DFT results

According to r2SCAN+rVV10, MgScInSe3 in Cmcm, #63 has a nearest neighbours (Mg–Se) of 2.49 Å, a nearest neighbours (Sc–Se) of 2.74 Å and a nearest neighbours (In–Se) of 3.10 Å.